First-principles data

formula & symmetry & case & method & remark & highest Γ-point phonon frequency [cm-1] \\
\hline
V$_3$Mn & Cmmm, #65 & - & HSE03 & without LO-TO splitting & 294 \\
Li$_2$LaAlO$_4$ & I$\bar{4}$2m, #121 & - & GAM & without LO-TO splitting & 655 \\
CdCuAg$_4$ & C2/m, #12 & - & DFT (PBEsol) & without LO-TO splitting & 185 \\
LaFeGe$_3$ & I4mm, #107 & ε$_{biax}$ = -2.25% in the (001) plane & DFT (r2SCAN) & without LO-TO splitting & 312 \\